Relaxed structures from a DFT study of interstitial Mn at the Lomer edge dislocation in Si (Fd-3m)

They can include metastable forms and reference structures, such as a clean host or a free molecule. Learned potentials proposed many of the starting structures, and made any amorphous part.

The defect in the dipole's cell (MnSi560, charge +1, net moment 4 μB), relaxed in r2SCAN:
561
Lattice="19.118 -19.3038 -1.9265 19.1181 19.3038 1.9234 0 0 15.3992" pbc="T T T"
Si 19.196 -17.25 -0.002
Si 21.214 -15.867 -0.002
Si 17.388 -15.842 -0.002
Si 15.894 -11.679 -0.002
Si 19.627 -11.741 -0.002
Si 23.468 -11.735 -0.003
Si 12.127 -11.551 -0.003
Si 25.449 -10.372 -0.003
Si 10.195 -10.288 0.001
Si 14.052 -10.29 -0.002
Si 17.784 -10.318 -0.002
Si 21.551 -10.347 -0.003
Si 8.273 -6.468 -0.001
Si 12.115 -6.469 -0.002
Si 15.825 -6.309 -0.001
Si 19.528 -6.196 -0.003
Si 23.396 -6.171 -0.003
Si 27.353 -6.042 -0.004
Si 31.28 -6.044 -0.006
Si 10.194 -5.236 -0.001
Si 6.49 -5.02 -0.001
Si 13.898 -5.021 -0.001
Si 17.578 -4.815 -0.002
Si 21.394 -4.811 -0.006
Si 25.29 -4.748 -0.006
Si 33.336 -4.741 -0.003
Si 29.319 -4.586 -0.009
Si 9.003 -1.243 -0.001
Si 11.384 -1.244 -0.001
Si 5.41 -0.764 0
Si 14.975 -0.764 -0.002
Si 1.54 -0.709 0
Si 18.847 -0.71 -0.002
Si 22.719 -0.667 -0.002
Si 35.904 -0.668 -0.003
Si 26.661 -0.564 0
Si 31.966 -0.548 -0.004
Si 25.678 3.765 1.826
Si 18.846 -18.592 1.923
Si 17.579 -14.486 1.923
Si 21.394 -14.497 1.923
Si 19.531 -13.108 1.923
Si 23.395 -13.137 1.922
Si 15.828 -12.991 1.923
Si 10.194 -9.006 1.924
Si 14.05 -9.007 1.923
Si 17.782 -8.983 1.923
Si 21.55 -8.957 1.922
Si 25.449 -8.937 1.922
Si 29.313 -8.931 1.922
Si 8.262 -7.742 1.924
Si 12.127 -7.743 1.924
Si 15.894 -7.621 1.923
Si 19.628 -7.562 1.922
Si 23.47 -7.573 1.922
Si 27.377 -7.488 1.922
Si 10.193 -3.991 1.924
Si 6.583 -3.719 1.924
Si 13.805 -3.72 1.924
Si 17.387 -3.459 1.923
Si 21.211 -3.443 1.92
Si 25.171 -3.353 1.921
Si 33.466 -3.344 1.923
Si 29.329 -3.129 1.912
Si 8.505 -2.476 1.923
Si 11.882 -2.477 1.924
Si 4.985 -2.097 1.925
Si 15.401 -2.097 1.923
Si 19.197 -2.053 1.923
Si 23.061 -2.037 1.909
Si 35.569 -2.02 1.922
Si 27.085 -1.928 1.908
Si 31.569 -1.899 1.919
Si 7.938 1.895 1.924
Si 12.448 1.895 1.924
Si 3.936 2.021 1.924
Si 16.451 2.022 1.923
Si 20.308 2.06 1.916
Si 24.073 2.112 1.917
Si 34.518 2.099 1.92
Si 27.637 2.49 1.883
Si 30.999 2.49 1.907
Si 10.193 3.11 1.924
Si 6.043 3.342 1.924
Si 14.343 3.343 1.924
Si 18.29 3.441 1.922
Si 22.108 3.482 1.918
Si 32.926 3.729 1.918
Si 29.314 4.011 1.924
Si 8.257 7.481 1.924
Si 12.131 7.481 1.924
Si 16.036 7.57 1.924
Si 19.875 7.569 1.922
Si 23.614 7.627 1.927
Si 27.377 7.757 1.925
Si 10.194 8.924 1.923
Si 14.056 8.933 1.924
Si 17.951 8.96 1.924
Si 21.721 8.986 1.925
Si 25.453 9.018 1.923
Si 23.68 12.998 1.923
Si 16.111 13.137 1.924
Si 19.975 13.111 1.924
Si 18.111 14.499 1.924
Si 21.926 14.49 1.923
Si 19.196 -17.25 3.848
Si 21.214 -15.867 3.847
Si 17.388 -15.842 3.848
Si 15.894 -11.679 3.849
Si 19.627 -11.741 3.848
Si 23.468 -11.735 3.847
Si 25.449 -10.372 3.847
Si 10.195 -10.288 3.847
Si 14.052 -10.29 3.849
Si 17.784 -10.319 3.848
Si 21.551 -10.347 3.847
Si 8.273 -6.469 3.849
Si 12.115 -6.469 3.849
Si 15.825 -6.309 3.848
Si 19.529 -6.196 3.848
Si 23.397 -6.171 3.847
Si 27.354 -6.041 3.847
Si 31.278 -6.041 3.847
Si 10.194 -5.236 3.849
Si 6.49 -5.02 3.849
Si 13.898 -5.021 3.849
Si 17.578 -4.815 3.848
Si 21.396 -4.81 3.847
Si 25.292 -4.749 3.847
Si 33.337 -4.742 3.847
Si 29.318 -4.58 3.847
Si 9.002 -1.243 3.848
Si 11.384 -1.244 3.849
Si 5.41 -0.764 3.849
Si 14.973 -0.765 3.848
Si 1.538 -0.709 3.849
Si 18.84 -0.71 3.848
Si 22.654 -0.718 3.848
Si 35.9 -0.667 3.846
Si 26.689 -0.628 3.847
Si 31.957 -0.551 3.847
Si 7.544 0.546 3.849
Si 12.84 0.546 3.849
Si 24.491 0.636 3.847
Si 3.602 0.669 3.849
Si 16.78 0.67 3.848
Si 20.639 0.724 3.848
Si 34.093 0.769 3.846
Si 28.15 1.186 3.847
Si 30.537 1.273 3.847
Mn 25.953 2.408 3.847
Si 10.193 4.571 3.849
Si 6.169 4.74 3.849
Si 14.218 4.74 3.849
Si 18.11 4.809 3.848
Si 21.913 4.823 3.848
Si 25.618 5.02 3.847
Si 33.018 5.025 3.847
Si 29.319 5.253 3.847
Si 8.231 6.034 3.849
Si 12.155 6.034 3.849
Si 16.108 6.168 3.849
Si 19.967 6.205 3.848
Si 23.675 6.301 3.848
Si 27.396 6.475 3.848
Si 31.243 6.482 3.847
Si 21.722 10.325 3.848
Si 25.455 10.301 3.848
Si 14.058 10.367 3.849
Si 17.954 10.35 3.849
Si 16.035 11.735 3.849
Si 19.876 11.744 3.848
Si 23.61 11.686 3.848
Si 12.132 11.817 3.848
Si 22.117 15.846 3.848
Si 18.292 15.868 3.849
Si 20.308 17.252 3.848
Si 12.127 -11.551 3.85
Si 18.848 -18.593 5.773
Si 17.579 -14.486 5.773
Si 21.394 -14.497 5.772
Si 19.531 -13.108 5.772
Si 23.395 -13.137 5.772
Si 15.829 -12.99 5.774
Si 10.193 -9.008 5.773
Si 14.05 -9.007 5.774
Si 17.782 -8.983 5.773
Si 21.55 -8.957 5.772
Si 25.449 -8.937 5.772
Si 29.313 -8.931 5.772
Si 8.262 -7.743 5.774
Si 12.126 -7.745 5.773
Si 15.894 -7.621 5.774
Si 19.627 -7.563 5.773
Si 23.47 -7.573 5.772
Si 27.377 -7.488 5.773
Si 10.194 -3.99 5.774
Si 6.583 -3.719 5.774
Si 13.805 -3.72 5.773
Si 17.387 -3.459 5.772
Si 21.211 -3.443 5.775
Si 25.171 -3.353 5.773
Si 33.466 -3.343 5.771
Si 29.329 -3.129 5.782
Si 8.505 -2.476 5.773
Si 11.883 -2.476 5.774
Si 4.985 -2.096 5.774
Si 15.401 -2.096 5.773
Si 19.197 -2.053 5.773
Si 23.061 -2.038 5.786
Si 35.568 -2.02 5.772
Si 27.085 -1.928 5.786
Si 31.569 -1.898 5.775
Si 7.938 1.895 5.774
Si 12.448 1.895 5.774
Si 3.936 2.021 5.774
Si 16.451 2.022 5.774
Si 20.308 2.06 5.779
Si 24.074 2.112 5.778
Si 34.518 2.099 5.773
Si 27.637 2.49 5.811
Si 30.999 2.49 5.788
Si 10.193 3.11 5.774
Si 6.043 3.342 5.774
Si 14.343 3.343 5.774
Si 18.29 3.441 5.775
Si 22.108 3.482 5.778
Si 32.926 3.729 5.775
Si 29.314 4.011 5.77
Si 8.257 7.481 5.774
Si 12.131 7.481 5.774
Si 16.036 7.57 5.774
Si 19.875 7.569 5.775
Si 23.614 7.627 5.768
Si 27.376 7.757 5.77
Si 10.194 8.924 5.774
Si 14.056 8.933 5.774
Si 17.951 8.96 5.774
Si 21.721 8.986 5.77
Si 25.453 9.018 5.772
Si 23.68 12.998 5.773
Si 16.111 13.137 5.774
Si 19.976 13.111 5.773
Si 18.111 14.498 5.773
Si 21.927 14.49 5.773
Si 25.679 3.766 5.869
Si 19.199 -17.25 7.698
Si 21.215 -15.867 7.697
Si 17.391 -15.842 7.698
Si 15.894 -11.679 7.699
Si 19.627 -11.741 7.698
Si 23.468 -11.735 7.697
Si 12.126 -11.553 7.7
Si 25.448 -10.372 7.697
Si 10.199 -10.283 7.701
Si 14.051 -10.292 7.698
Si 17.784 -10.318 7.699
Si 21.551 -10.347 7.697
Si 8.273 -6.468 7.698
Si 12.115 -6.469 7.697
Si 15.825 -6.308 7.698
Si 19.528 -6.196 7.698
Si 23.396 -6.171 7.698
Si 27.353 -6.042 7.699
Si 31.279 -6.044 7.7
Si 10.194 -5.235 7.698
Si 6.49 -5.019 7.698
Si 13.898 -5.021 7.697
Si 17.578 -4.815 7.698
Si 21.394 -4.811 7.7
Si 25.29 -4.748 7.699
Si 33.336 -4.741 7.697
Si 29.319 -4.586 7.703
Si 9.003 -1.243 7.698
Si 11.384 -1.244 7.699
Si 5.41 -0.764 7.699
Si 14.975 -0.764 7.698
Si 1.54 -0.709 7.699
Si 18.847 -0.71 7.698
Si 22.719 -0.667 7.697
Si 35.904 -0.668 7.697
Si 26.661 -0.564 7.695
Si 31.966 -0.548 7.698
Si 7.545 0.545 7.699
Si 12.841 0.545 7.699
Si 3.603 0.668 7.699
Si 16.783 0.669 7.698
Si 20.656 0.711 7.699
Si 24.534 0.761 7.69
Si 34.098 0.766 7.698
Si 28.123 1.219 7.712
Si 30.505 1.239 7.702
Si 10.193 4.571 7.699
Si 6.169 4.74 7.699
Si 14.217 4.74 7.699
Si 18.108 4.81 7.7
Si 21.914 4.826 7.706
Si 33.019 5.028 7.7
Si 29.314 5.244 7.705
Si 8.231 6.034 7.699
Si 12.155 6.034 7.699
Si 16.107 6.169 7.699
Si 19.966 6.205 7.702
Si 23.656 6.33 7.703
Si 27.407 6.495 7.701
Si 31.237 6.477 7.697
Si 17.954 10.35 7.699
Si 21.724 10.323 7.696
Si 25.455 10.3 7.698
Si 14.058 10.368 7.699
Si 16.036 11.735 7.699
Si 19.877 11.743 7.697
Si 23.611 11.685 7.697
Si 12.132 11.817 7.699
Si 22.117 15.846 7.698
Si 18.292 15.869 7.698
Si 20.307 17.252 7.698
Si 25.603 5.079 7.767
Si 18.849 -18.593 9.623
Si 17.579 -14.486 9.622
Si 21.394 -14.497 9.622
Si 19.531 -13.108 9.622
Si 23.395 -13.137 9.622
Si 15.827 -12.993 9.623
Si 10.197 -9.001 9.623
Si 14.05 -9.007 9.623
Si 17.783 -8.983 9.623
Si 21.55 -8.957 9.622
Si 25.449 -8.938 9.622
Si 29.313 -8.931 9.623
Si 8.262 -7.741 9.624
Si 12.129 -7.74 9.623
Si 15.894 -7.621 9.623
Si 19.628 -7.562 9.623
Si 23.469 -7.573 9.623
Si 27.376 -7.488 9.623
Si 10.193 -3.991 9.623
Si 6.583 -3.719 9.624
Si 13.804 -3.721 9.623
Si 17.388 -3.459 9.622
Si 21.215 -3.436 9.622
Si 25.162 -3.347 9.622
Si 33.464 -3.343 9.622
Si 29.316 -3.117 9.622
Si 8.505 -2.476 9.623
Si 11.882 -2.477 9.624
Si 4.986 -2.097 9.624
Si 15.401 -2.097 9.623
Si 19.198 -2.053 9.623
Si 23.057 -2.022 9.622
Si 35.569 -2.021 9.622
Si 27.059 -1.904 9.625
Si 31.568 -1.897 9.623
Si 7.938 1.895 9.623
Si 12.447 1.895 9.623
Si 3.937 2.021 9.624
Si 16.448 2.021 9.623
Si 20.304 2.054 9.624
Si 24.097 2.093 9.619
Si 34.523 2.099 9.622
Si 27.627 2.475 9.625
Si 31.003 2.478 9.624
Si 10.193 3.11 9.623
Si 6.043 3.342 9.623
Si 14.342 3.342 9.624
Si 18.288 3.438 9.623
Si 22.113 3.46 9.623
Si 25.7 3.707 9.638
Si 32.926 3.722 9.622
Si 29.313 3.99 9.624
Si 8.257 7.481 9.623
Si 12.13 7.481 9.624
Si 16.035 7.571 9.624
Si 19.873 7.569 9.626
Si 23.606 7.637 9.631
Si 27.382 7.762 9.632
Si 10.194 8.924 9.624
Si 14.055 8.934 9.624
Si 17.95 8.961 9.625
Si 21.715 8.993 9.625
Si 25.454 9.017 9.624
Si 23.68 12.998 9.622
Si 16.11 13.138 9.623
Si 19.975 13.112 9.622
Si 18.111 14.499 9.622
Si 21.926 14.491 9.622
Si 19.199 -17.25 11.548
Si 21.215 -15.867 11.547
Si 17.39 -15.842 11.547
Si 15.894 -11.679 11.547
Si 19.627 -11.741 11.547
Si 23.468 -11.735 11.547
Si 12.126 -11.553 11.546
Si 25.448 -10.372 11.547
Si 10.199 -10.283 11.546
Si 14.051 -10.292 11.548
Si 17.784 -10.319 11.547
Si 21.551 -10.348 11.547
Si 8.273 -6.468 11.549
Si 12.115 -6.469 11.549
Si 15.826 -6.308 11.548
Si 19.53 -6.193 11.547
Si 23.395 -6.17 11.547
Si 27.351 -6.039 11.547
Si 31.276 -6.039 11.547
Si 10.194 -5.235 11.549
Si 6.49 -5.019 11.549
Si 13.899 -5.021 11.549
Si 17.578 -4.815 11.547
Si 21.396 -4.807 11.547
Si 25.288 -4.745 11.547
Si 33.335 -4.74 11.547
Si 29.313 -4.577 11.547
Si 9.003 -1.243 11.548
Si 11.384 -1.244 11.549
Si 5.41 -0.764 11.549
Si 14.975 -0.765 11.548
Si 1.54 -0.709 11.549
Si 18.846 -0.71 11.548
Si 22.719 -0.669 11.547
Si 35.905 -0.668 11.546
Si 26.663 -0.55 11.547
Si 31.965 -0.547 11.547
Si 7.545 0.545 11.549
Si 12.841 0.545 11.548
Si 3.603 0.668 11.549
Si 16.783 0.668 11.548
Si 20.656 0.71 11.547
Si 24.529 0.761 11.547
Si 34.098 0.765 11.546
Si 28.125 1.236 11.546
Si 30.507 1.241 11.547
Si 10.193 4.571 11.548
Si 6.169 4.739 11.548
Si 14.217 4.739 11.548
Si 18.109 4.808 11.548
Si 21.923 4.817 11.548
Si 25.605 5.03 11.547
Si 33.017 5.024 11.546
Si 29.314 5.239 11.547
Si 8.231 6.034 11.548
Si 12.155 6.034 11.548
Si 16.108 6.168 11.548
Si 19.971 6.198 11.548
Si 23.674 6.311 11.547
Si 27.393 6.473 11.547
Si 31.235 6.473 11.547
Si 21.719 10.33 11.547
Si 25.455 10.303 11.547
Si 14.058 10.367 11.55
Si 17.952 10.352 11.548
Si 16.034 11.737 11.549
Si 19.874 11.748 11.548
Si 23.61 11.688 11.547
Si 22.117 15.846 11.548
Si 18.292 15.868 11.548
Si 20.308 17.252 11.548
Si 12.132 11.815 11.551
Si 18.848 -18.593 13.473
Si 17.579 -14.486 13.472
Si 21.394 -14.497 13.472
Si 19.531 -13.108 13.472
Si 23.395 -13.137 13.472
Si 15.829 -12.99 13.472
Si 10.193 -9.008 13.474
Si 14.05 -9.007 13.472
Si 17.782 -8.983 13.472
Si 21.55 -8.957 13.471
Si 25.449 -8.938 13.471
Si 29.313 -8.931 13.471
Si 8.262 -7.743 13.474
Si 12.126 -7.745 13.474
Si 15.894 -7.621 13.473
Si 19.627 -7.562 13.471
Si 23.469 -7.573 13.471
Si 27.376 -7.488 13.47
Si 10.194 -3.99 13.474
Si 6.583 -3.719 13.474
Si 13.805 -3.72 13.473
Si 17.388 -3.459 13.472
Si 21.215 -3.436 13.472
Si 25.162 -3.347 13.471
Si 33.464 -3.343 13.472
Si 29.316 -3.117 13.471
Si 8.505 -2.475 13.473
Si 11.883 -2.476 13.474
Si 4.985 -2.096 13.474
Si 15.401 -2.096 13.473
Si 19.198 -2.053 13.472
Si 23.057 -2.022 13.472
Si 35.568 -2.02 13.471
Si 27.059 -1.904 13.469
Si 31.568 -1.897 13.471
Si 7.938 1.895 13.473
Si 12.447 1.895 13.473
Si 3.938 2.021 13.474
Si 16.448 2.021 13.473
Si 20.304 2.054 13.471
Si 24.096 2.093 13.476
Si 34.523 2.099 13.47
Si 27.627 2.475 13.468
Si 31.003 2.478 13.47
Si 10.192 3.11 13.473
Si 6.043 3.342 13.473
Si 14.342 3.342 13.473
Si 18.288 3.438 13.472
Si 22.112 3.46 13.473
Si 25.7 3.707 13.456
Si 32.926 3.722 13.471
Si 29.313 3.99 13.47
Si 8.257 7.481 13.473
Si 12.13 7.481 13.473
Si 16.036 7.57 13.473
Si 19.873 7.57 13.469
Si 23.606 7.637 13.463
Si 27.382 7.762 13.463
Si 10.194 8.923 13.473
Si 14.057 8.932 13.473
Si 17.95 8.961 13.472
Si 21.715 8.993 13.47
Si 25.454 9.017 13.471
Si 23.68 12.998 13.473
Si 16.11 13.138 13.474
Si 19.975 13.111 13.474
Si 18.11 14.499 13.474
Si 21.926 14.491 13.473
Si 25.603 5.079 15.327
Si 7.545 0.546 15.398
Si 12.841 0.546 15.398
Si 3.603 0.669 15.399
Si 16.783 0.669 15.397
Si 20.655 0.711 15.395
Si 24.534 0.761 15.404
Si 34.098 0.766 15.395
Si 28.123 1.219 15.381
Si 30.505 1.239 15.392
Si 10.193 4.571 15.398
Si 6.169 4.74 15.398
Si 14.217 4.74 15.398
Si 18.108 4.81 15.396
Si 21.914 4.826 15.389
Si 33.019 5.028 15.393
Si 29.314 5.244 15.389
Si 8.231 6.034 15.398
Si 12.155 6.034 15.398
Si 16.107 6.168 15.398
Si 19.966 6.206 15.394
Si 23.656 6.33 15.392
Si 27.407 6.495 15.393
Si 31.236 6.476 15.396
Si 17.954 10.35 15.398
Si 21.723 10.323 15.399
Si 25.455 10.3 15.396
Si 14.059 10.366 15.397
Si 16.035 11.735 15.398
Si 19.877 11.743 15.399
Si 23.611 11.686 15.397
Si 12.133 11.815 15.396
Si 22.117 15.846 15.398
Si 18.291 15.869 15.398
Si 20.307 17.252 15.398
